silicon ditelluride (C2/c, no. 15), neutral lithium in an interstitial position (Li_{i}), 36-atom cell by rVV10 -> maximum atomic displacement in the host lattice 0.185 Å
TaNbW4Mo2 (P-4m2, no. 115), neutral boron in an interstitial position (B_{i}), 32-atom cell by r²SCAN -> maximum atomic displacement in the host lattice 0.372 Å
V6RhCu (Pm-3, no. 200), neutral carbon in an interstitial position (C_{i}), 32-atom cell by r²SCAN -> maximum atomic displacement in the host lattice 0.398 Å
BaSrPt8B2 (P6/mmm, no. 191), neutral platinum vacancy (V_{Pt}) (13-fold site), 36-atom cell by r²SCAN -> maximum atomic displacement in the host lattice 0.146 Å
Pb4CdSTe4 (P-1, no. 2), neutral interstitial cadmium (Cd_{i}), 30-atom cell by r²SCAN -> maximum atomic displacement in the host lattice 0.402 Å
InAl3N4 (Amm2, no. 38), neutral interstitial aluminum (Al_{i}), 32-atom cell by r²SCAN -> maximum atomic displacement in the host lattice 1.065 Å
ZrNiSi (Imm2, no. 44), neutral carbon in an interstitial position (C_{i}), 24-atom cell by r²SCAN -> maximum atomic displacement in the host lattice 0.172 Å
BaGd2O4 (Fd-3m, no. 227), neutral interstitial barium (Ba_{i}), 28-atom cell by GGA-PBEsol (remark: doubtful: a label or description may not fit the structure that was computed) -> maximum atomic displacement in the host lattice 2.200 Å
V3C (Pmmn, no. 59), neutral interstitial carbon (C_{i}), 32-atom cell by r²SCAN -> maximum atomic displacement in the host lattice 0.287 Å
Ir5Co4 (I4/mmm, no. 139), neutral nitrogen in an interstitial position (N_{i}), 27-atom cell by r²SCAN (remark: not the ground state) -> maximum atomic displacement in the host lattice 0.119 Å
Tl2BiAsTe4 (P2/m, no. 10), neutral oxygen in an interstitial position (O_{i}), 32-atom cell by r²SCAN -> maximum atomic displacement in the host lattice 0.728 Å
La2CuSi (R3m), neutral O interstitial, 32-atom cell by r²SCAN -> maximum atomic displacement in the host lattice 0.356 Å
Na4Au2AsSb (Amm2, no. 38), neutral arsenic vacancy (V_{As}), 32-atom cell by r²SCAN -> maximum atomic displacement in the host lattice 0.171 Å
Sr2CuO2ClI (I4mm, no. 107), neutral oxygen vacancy (V_{O}), 35-atom cell by r²SCAN -> maximum atomic displacement in the host lattice 0.180 Å
BaAgAuSnSe4 (C2, no. 5), neutral interstitial silver (Ag_{i}), 32-atom cell by r²SCAN -> maximum atomic displacement in the host lattice 0.312 Å
HfRh2Al5 (I4/mmm, no. 139), neutral interstitial aluminum (Al_{i}), 40-atom cell by r²SCAN -> maximum atomic displacement in the host lattice 1.166 Å